Computed values

PBE run on MgZn3SnO6 [No. 160], uniaxial [1-100] strain of +0.5% finished: strain energy per atom = 0.095 meV per atom, uniaxial stress (+ tensile, − compressive) = 0.577 GPa
PBEsol run on Ba2ZrTiS6 [No. 164], -1.2% biaxial strain parallel to (11-20) finished: strain energy per atom = 2.353 meV per atom, average in-plane stress (σxx + σyy)/2 (tensile > 0) = -1.120 GPa
MACE-MPA-0 (machine-learned potential) run on PtPd2NiSi4 [Pm], -2% biaxial strain in the (001) plane finished: strain energy per atom = 8.027 meV per atom, average in-plane stress (σxx + σyy)/2 (tensile > 0) = -4.649 GPa
SevenNet-0 (machine-learned potential) run on WReO6 [P4/mmm], -0.75% biaxial strain in the (001) plane finished: strain energy per atom = 3.208 meV per atom, average in-plane stress (σxx + σyy)/2 (tensile > 0) = -4.978 GPa
MACE-MPA-0+D3(BJ) (machine-learned potential) run on Sc3Ga2N5 [C2/m], -1.5% biaxial strain in the (001) plane finished: strain energy per atom = 6.556 meV per atom, average in-plane stress (σxx + σyy)/2 (tensile > 0) = -6.843 GPa
PET-OMAD-S (machine-learned potential) run on BiNiO3 [No. 161], -1% biaxial strain parallel to (0001) finished: strain energy per atom = 2.084 meV per atom, average in-plane stress (σxx + σyy)/2 (tensile > 0) = -3.031 GPa
PBE+D3(BJ) run on Ga4Te3S [P3m1], -2% biaxial strain in the (0001) plane finished: strain energy per atom = 6.915 meV per atom, average in-plane stress (σxx + σyy)/2 (tensile > 0) = -1.959 GPa
PET-OMat-S (machine-learned potential) run on GeSi4C4Sn [No. 44], -3% biaxial strain parallel to (001) finished: strain energy per atom = 17.92 meV per atom, average in-plane stress (σxx + σyy)/2 (tensile > 0) = -7.234 GPa
PBE+D3(BJ) run on ordered AlSe0.5S0.5 [No. 187], -0.75% biaxial strain parallel to (0001) finished: strain energy per atom = 0.988 meV per atom, average in-plane stress (σxx + σyy)/2 (tensile > 0) = -0.921 GPa
PET-OMat-S (machine-learned potential) run on Ni [No. 225], uniaxial [110] strain of -2.25% finished: strain energy per atom = 4.902 meV per atom, uniaxial stress (+ tensile, − compressive) = -6.776 GPa
GFN1-xTB (tight binding) run on ordered In0.25Ga0.75P [No. 160], +1.5% biaxial strain parallel to (0001) finished: strain energy per atom = 4.526 meV per atom, average in-plane stress (σxx + σyy)/2 (tensile > 0) = 2.043 GPa
rigid-ion Morse (force field) run on ZrTi3O8 [P-4m2], +3% uniaxial strain along [001] finished: strain energy per atom = 5.449 meV per atom, uniaxial stress (+ tensile, − compressive) = 4.647 GPa